DFT results

- VHfN2 (P4/mmm): HSEsol largest on-site spin moment 1.773 Bohr magnetons
- Mn3Na2SbO8 (P31c): DFT-r2SCAN largest on-site spin moment 3.770 Bohr magnetons